DFT results

- H interstitial near the interface of SiO2 and Si0.5Ge0.5(001) strained to Si, 5.4 Å deep in the amorphous SiO2 measured from interface #1, number of bonds: 1 to O for charge +1 e, 1 to Si for charge -1 e: TASK (remark: one site in one model; shallow levels aren't counted; its depth differs with its charge) stable charge with the Fermi level at the VBM of Si0.5Ge0.5 1 e, stable charge with the Fermi level at the CBM of Si0.5Ge0.5 -1 e